Formula & Space group & Case & Theory & Remark & Result & measured \\
\hline
ordered TaNi$_{2}$Al$_{1.5}$Ga$_{1.5}$ & I4/mmm, No. 139 & - & MACE-MPA-0 (machine-learned potential) & - & c$_{44}$ 103.9 GPa; Poisson's ratio (Voigt–Reuss–Hill average) 0.335; polycrystalline P-wave velocity 5.309 km s⁻¹; S-wave velocity of the polycrystalline material 2.645 km s⁻¹; Θ$_{D}$ (elastic) 370.5 K & - \\
FeZnAl & Fmm2, No. 42 & - & PBEsol & - & cell volume per atom 12 Å^3/atom & - \\
In$_{7}$P$_{2}$As$_{3}$Sb$_{2}$ & R3m, No. 160 & - & TM & doubtful: it includes the strain energy of another functional's geometry & E$_{f}$ -0.1 eV/atom & - \\
PtS$_{2}$ & R-3m, No. 166 & -3.6% isotropic strain within the (0001) plane & GW (G₀W₀@PBE) & - & calculated band gap 1.4 eV & unstrained PtS2 (P-3m1): band gap 0.95 eV \\
Ta$_{2}$Ru & I4/mmm, No. 139 & - & HSE06 & - & lowest optical-branch frequency at the BZ center (negative for an imaginary mode) 154.2 cm^-1 & - \\
CoGa$_{2}$ & P4/mmm, No. 123 & - & MACE-MPA-0 (machine-learned potential) & without LO-TO splitting & ω$_{max}$(Γ) 262 cm^-1 & - \\
ordered Sr$_{0.5}$Ca$_{0.5}$Al$_{2}$O$_{4}$ & F-43m, No. 216 & - & MACE-MPA-0 (machine-learned potential) & - & E$_{f}$ -3.0 eV/atom & - \\
ZrCu2Ni2Ga & Imm2 & +1% biaxial strain in the (001) plane & HSE06 & - & calculated band gap 0.0 eV & - \\
MgHfAu2 & Fm-3m & - & r2SCAN & - & density 13.56 g/cm^3; average distance from each atom to its closest neighbor 2.874 Å; cell length a 6.637 Å; mean Au-site bond distance (CN = 8) 2.874 Å & - \\
AgCuCo$_{2}$O$_{4}$ & P-6m2, No. 187 & - & PBEsol & - & incompressibility 194 GPa & - \\
AuCu4 & I4/mmm & - & MS-B86bl & - & cell volume per atom 13 Å^3/atom & - \\
In$_{3}$Al$_{4}$P$_{4}$As$_{3}$ & R3m, No. 160 & - & r²SCAN+SOC & - & calculated minimum direct energy gap 1.310 eV & - \\
BaY & P6$_{3}$/mmc, No. 194 & - & r2SCAN & - & E$_{f}$ 0.3 eV/atom & - \\
BaCa$_{2}$MgO & P4/mmm, No. 123 & fixed BaSr$_{2}$MgO cell & PBEsol & - & lowest optical-branch frequency at the BZ center (negative for an imaginary mode) -132.6 cm^-1 & - \\
vacancy-ordered double perovskite Rb$_{2}$HfCl$_{6}$ & Fm-3m, No. 225 & - & HSE06 & - & cell volume per atom 31 Å^3/atom & - \\
Mg$_{2}$ZnO$_{3}$ & Immm, No. 71 & - & evGW0@r²SCAN & - & calculated minimum direct energy gap 6.147 eV & - \\